VMnInF6 in P312, (11-20) face, film 11.0 angstroms in thickness; HSE; electron affinity 3.3 eV